HSE06 predicts that a (100) slab of triclinic Cu2Ag7 (#2) (d_slab = 4.8 Å) (remark: doubtful: a label or description may not fit the structure that was computed) has a work function of 3.92 eV.
optB88-vdW gives the (11-20) surface of BaCaAu2As2 (P-3m1) (8.9 Å film) (remark: doubtful) a work function of 3.60 eV.
HSE06 gives a (110) slab of tetragonal Zn4Ni5Cr (#123) (d_slab = 3.6 Å) a work function of 4.41 eV.
HSE06 gives a (110) slab of Heusler AlPd2Sc (#225) (d_slab = 8.9 Å) a work function of 3.99 eV.
PBEsol predicts that a (11-20) slab of rhombohedral Al3PtRu4Ti2 (#160) (d_slab = 8.5 Å) has a work function of 4.76 eV.
r2SCAN predicts that a (110) slab of tetragonal Rh4ZrSc5 (#123) (d_slab = 9.0 Å) has a work function of 3.86 eV.
HSE06 predicts that a (10-10) slab of trigonal Mn4NbZr (#164) (d_slab = 4.2 Å) has a work function of 3.57 eV.
r2SCAN predicts that a (0001) slab of rhombohedral Cu2IrMg4 (#166) (d_slab = 14.1 Å) has a work function of 3.39 eV.
r2SCAN gives a sheet of Hf2TaSSe5 (remark: doubtful) a work function of 4.98 eV.
r2SCAN+D3(BJ) gives an atomically thin sheet of rhombohedral Ti2PSe2 (#166) (3L) a work function of 5.44 eV.
LDA predicts that a (001) slab of monoclinic In4CuAg2 (#12) (d_slab = 10.5 Å) has a work function of 4.29 eV.
PBEsol predicts that a (110) slab of tetragonal Ru4NbY3 (#123) (d_slab = 11.6 Å) has a work function of 3.77 eV.